Simulation summary

Calculations on CdZnSi2As4 (#5) with DFT (r2SCAN) yield a hole eff. mass (directional harmonic avg.) of 0.203 mₑ and a ΔH_mix relative to ZnSiAs2 (I-42d) and CdSiAs2 (I-42d) of 11.80 meV atom⁻¹.

Calculations on InAg2Zr(110) surface (#99) (9.0 Å thin film) with MS-PBEl yield an electronic DOS in a window of about ±0.2 eV centered on the Fermi energy of 0.786 states/eV per atom.

With DFT (r2SCAN), we obtain for S substituting for N (next to 1 Ta and 5 Zr) in Zr5TaN6 (Pm) (1 in 12) an electronic DOS in a window of about ±0.4 eV centered on the Fermi energy of 0.339 states/eV per atom.

With DFT (r2SCAN), we obtain for MnReTa2 (#51) a mean atomic volume of 15.2 Å3/atom.

Calculations on Ta2ZnN4 (#227) with hybrid DFT (HSE06) yield a theoretical largest spacing between adjacent energy levels near the Fermi level of 1.163 eV and a theoretical energy gap between occupied and unoccupied states of 1.163 eV.

With DFT (PBEsol), we obtain for MoNb2TaAs4 (#1) a B0 of 186 GPa.

With DFT (PBEsol), we obtain for the point defect Mg_Na in monoclinic NaOH (substitution level 1/8) a ΔE_sub of -0.55 eV.

Calculations on AlInSc2N4(110) surface (#99) (6.7 Å thin film) with hybrid DFT (HSE06) yield a surface energy per unit area of 0.97 J/m^2.

Calculations on rock-salt PbPo(110) surface (7.0 Å thin film) with LDA+SOC (remark: doubtful: it includes the strain energy of another functional's geometry) yield a surface energy per unit area of 0.45 J/m^2.

Calculations on NiZn2Ba3O6 (#5) with PBEsol+DMFT yield a maximum PM-phase persistent d-shell moment of 1.879 μB and a highest instantaneous on-site magnetic moment of the d electrons of 1.915 μB.

With DFT (r2SCAN), we obtain for Cu5Pt4Co (#2) a net spin moment of 0.28 μ_B/atom.

With rVV10, we obtain for Bi substituting for Se (site 1 of 3) in WMo3Se6Te2 (Cm) (1 in 12) (remark: doubtful: the moment doesn't fit the electron count, so bands are partly filled on this k-mesh) a theoretical largest spacing between adjacent energy levels near the Fermi level of 0.646 eV and a theoretical energy gap between occupied and unoccupied states of 0.000 eV.

With DFT (r2SCAN), we obtain for the point defect Rh_Cu in stannite CdCu2SiTe4 (substitution level 1/8) an a-axis lattice constant of 6.161 Å, a unit cell dimension c of 11.83 Å, a mean dopant–neighbour distance over the 4 closest atoms of 2.584 Å and a ΔV/V (per-atom volumes) of 0.247 %.

Calculations on SnGaNiSiO6 (#146) with PBEsol+DMFT yield a maximum PM-phase persistent d-shell moment of 1.911 μB and a highest instantaneous on-site magnetic moment of the d electrons of 1.938 μB.

With DFT (PBEsol), we obtain for the neutral point defect Pd_Ni in Ni2Pd9Te (#123) (24-atom host supercell, chemical potentials taken from the elemental phases) a defect formation energy of -0.23 eV.

Calculations on the point defect Mg_Ca (site 2 of 2) in two-layer pseudowollastonite (CaSiO3) (substitution level 1/6) with DFT (LDA) (remark: doubtful: it includes the strain energy of another functional's geometry) yield a ΔE_sub of 1.83 eV.

Calculations on InAgSr (#189) with DFT (PBEsol) yield a B0 of 45 GPa.

Calculations on a (101)-oriented slab of Mo4VSi3 (slab thickness of about 11 Å, indexed in the ordered cell, Mo atoms nearest the surface replaced with W) with DFT (PBEsol) yield an average nearest-neighbor distance of 2.495 Å, a thickness d from the bottommost to the topmost atom of 9.372 Å and a distance from a substituent to the closest unsubstituted atom of the slab of 2.528 Å.

Calculations on Pt3Al3NbTi (#25) with r2SCAN+D3(BJ) yield an E_f of -0.71 eV atom⁻¹.

Calculations on Mo2MgSi2(100) surface (#127) (9.9 Å thin film) with r2SCAN+SOC yield an electronic DOS in a window of about ±0.2 eV centered on the Fermi energy of 0.704 states/eV per atom.

With hybrid DFT (HSE06), we obtain for the point defect Ti_Sn in SnTl2MgS4 (#121) (substitution level 1/4) a ΔE_sub of -2.71 eV.

With DFT (PBEsol), we obtain for Co3Fe2(0001) surface (#166) (10.1 Å thin film) (remark: not the ground state) an average nearest-neighbor distance of 2.448 Å, a film thickness measured between the outermost atomic centers of 8.063 Å and a shortest interatomic distance d_min of 2.445 Å.

Calculations on SnCr4S8(110) surface (#216) (10.6 Å thin film) with DFT (PBEsol) yield a net spin moment of 0.80 μ_B/atom.

Calculations on a neutral Ti vacancy in TiRu3O8 (P2/m) (48-atom cell, from the pure elements) with hybrid DFT (HSE06) (remark: doubtful: it includes the strain energy of another functional's geometry) yield a defect formation energy of 12.34 eV.